Simulation summary

formula & system & method & remark & change in adsorbate binding energy from the clean surface (positive = weakened, negative = strengthened) [eV] \\
\hline
OOH adsorbed on Rh(111) with a precoverage of 3.0 PF3 nm⁻² & 1.01 nm² cell & rev-vdW-DF2 & this method missed its lab check on clean surfaces; an adsorbed state may be short-lived; a bond is so stretched that an adsorbate may be little more than its pieces; includes a transfer of charge that depends on the cell, and is probably overstated & -0.03 \\
Ru(CH3C(O)CHC(CH2)O)(acac)(CO)2 adsorbed on Ru(0001) precovered with 15.7 Si per nm² & 1.59 nm² cell, acac: acetylacetonate & RPBE//rev-vdW-DF2 & the same calculation in rev-vdW-DF2 missed its lab check on clean surfaces; an adsorbed state may be short-lived; the search may have missed a lower arrangement of the layer; the clean surface was searched harder than the layer & 0.02 \\
TiCl4 on Si-terminated C54 TiSi2(111) with 5.9 preadsorbed I atoms per nm² & 1.36 nm² cell & RPBE//rev-vdW-DF2 & the same calculation in rev-vdW-DF2 missed its lab check on clean surfaces; the layer has a lower arrangement that the search missed; it binds differently on the clean surface & -0.21 \\
C2H5 adsorbed on the Mo(110) surface with 2.3 preadsorbed EtCp ligands per nm² & 1.75 nm² cell & rev-vdW-DF2 & this method missed its lab check on clean surfaces; the clean surface's cell may differ in width & 0.50 \\